First-principles data

Formula  System  Functional  Quadrupole coupling eQVzz/h of ¹⁴N [MHz]  Net spin on the atom (in its Voronoi cell) [electrons]
wurtzite aluminium nitride  zinc–yttrium defect pair (ZnAl–YAl), charge 0, spin 1/2, about Cs symmetry, nucleus: N with 2 Al at 1.86 to 1.87 Å, 1 Zn at 2.07 Å and 1 Y at 2.17 Å, with the most spin  r2SCAN on HSE06 geometries  4.32  0.539